We ran r2SCAN on a Cu₂RhHf(101) slab [I4/mmm, tetragonal] (outermost layer a half-occupied layer of Hf, subsurface Cu) and found that its direction-averaged surface stress (tensile positive) is 1.8 N/m. We ran r2SCAN with HSE06 band edges on an indium-on-radium antisite defect in In₂Ra₂O₅ [Ima2, orthorhombic] and found that its trap level Et − Ev (+1/0) is 1.87 eV and its trap depth Ec − Et (+1/0) is 0.01 eV. We ran r2SCAN with HSE06 band edges on nickel at an interstitial site in corundum (Al₂O₃) (growth conditions giving the lowest defect formation energy) and found that its defect formation enthalpy with the Fermi energy at midgap is 5.38 eV. When a complex of a silicon-for-zinc substitution and a tin-for-zinc substitution in wurtzite ZnO [P6₃mc, hexagonal] is calculated with HSE06 (remark: Si_Zn–Sn_Zn(+4) may not be converged), the metastable trap level Et − Ev (+4/+3) is 1.72 eV and the metastable trap depth Ec − Et (+4/+3) is 0.81 eV.